{"formula": "NiPtP", "sg": "Pmn2_1, #31", "xc": "r²SCAN", "states at the Fermi level per eV per atom of its element (Ni 3d)": 0.52, "states at the Fermi level per eV per atom of its element (Pt 5d)": 0.17, "states at the Fermi level per eV per atom of its element (P 3p)": 0.26}
{"formula": "NbAsO4", "sg": "Pnna, #52", "xc": "r²SCAN", "energy above hull [meV/atom]": 52, "cohesive energy [eV/atom]": 5.60, "density [g/cm³]": 4.77}
{"formula": "TlP4N7", "sg": "Pmn2_1, #31", "xc": "r²SCAN shifted to the HSE06 gap", "refractive index at long wavelengths": 2.13, "electronic permittivity": 4.55, "refractive index at 589 nm": 2.18, "birefringence at long wavelengths": 0.045, "birefringence at 589 nm": 0.051, "Abbe number": 34}
{"formula": "C14H13NO6", "sg": "P-1, #2", "xc": "r²SCAN+rVV10", "electron effective mass [m_e]": 40.00}
{"formula": "HfZrTiPd4P4", "sg": "Pm, #6", "xc": "r²SCAN", "elastic constant (C46) [GPa]": -0.6}
{"formula": "Sr2PdGe2", "sg": "C2/m, #12", "xc": "r²SCAN", "electrons per atom (filled shells, Pd 4d)": 9.5, "band centre from the Fermi level (filled shells, Pd 4d) [eV]": -2.97, "electrons per atom (filled shells, Ge 4s)": 1.6, "band centre from the Fermi level (filled shells, Ge 4s) [eV]": -8.19, "electrons per atom (filled shells, Ge 4p)": 3.4, "band centre from the Fermi level (filled shells, Ge 4p) [eV]": -2.01}
{"formula": "CeTiO3Cl", "sg": "C2/m, #12", "xc": "r²SCAN+U", "field gradient Vzz (Ti) [×10²¹ V/m²]": 5.38, "field gradient's asymmetry (Ti)": 0.23, "quadrupole coupling size (Ti) [MHz]": 32.2, "highest NQR line (Ti) [MHz]": 6.85, "field gradient Vzz (Cl) [×10²¹ V/m²]": 1.36, "field gradient's asymmetry (Cl)": 0.84}
{"formula": "K4MnO4", "sg": "P-1", "xc": "r²SCAN+U", "electron effective mass [m_e]": 4.30}
{"formula": "Ca8Au2Bi", "sg": "C2/m", "xc": "r²SCAN", "mean Bader charge (Ca) [e]": 1.16, "mean Bader charge (Au) [e]": -3.44, "mean Bader charge (Bi) [e]": -2.43}
{"formula": "La6Ru2Au", "sg": "C2/m, #12", "xc": "r²SCAN", "permittivity at 633 nm (ε1)": -1.5, "permittivity at 633 nm (ε2)": 22}
{"formula": "Y3MgAu2", "sg": "P4/mmm, #123", "xc": "r²SCAN", "permittivity at 633 nm (ε1)": -4.8, "permittivity at 633 nm (ε2)": 11}
{"formula": "Y4IrAl3", "sg": "Pmm2, #25", "xc": "r²SCAN", "volume [Å³/atom]": 24.0}
{"formula": "FeP4O12", "sg": "Pnma", "xc": "r²SCAN+U shifted to the HSE06 gap", "refractive index at long wavelengths": 1.67, "electronic permittivity": 2.80, "refractive index at 589 nm": 1.72, "birefringence at long wavelengths": 0.175, "birefringence at 589 nm": 0.241, "onset of direct absorption at 1 per μm [eV]": 2.87}
{"formula": "La3YO6", "sg": "Ia-3, #206", "xc": "r²SCAN", "field gradient Vzz (La) [×10²¹ V/m²]": -14.5, "field gradient's asymmetry (La)": 0.96, "quadrupole coupling size (La) [MHz]": 72.1, "highest NQR line (La) [MHz]": 13.9, "field gradient Vzz (Y) [×10²¹ V/m²]": 11.5, "field gradient's asymmetry (Y)": 0.00}
{"formula": "silver metatitanate (Ag2TiO3)", "sg": "C2/c, #15", "xc": "r²SCAN", "hole mass (at 4° from c) [m_e]": 2.2, "hole mass (at 4° from the normal to the bc plane) [m_e]": 7.3, "hole mass (along b) [m_e]": 7.7}
{"formula": "C9H11N3O3S2", "sg": "P-1", "xc": "r²SCAN+rVV10", "electron mass (at 19° from [1−1−1]) [m_e]": 1.9, "electron mass (at 11° from b) [m_e]": 13, "electron mass (at 14° from [1−11]) [m_e]": 47}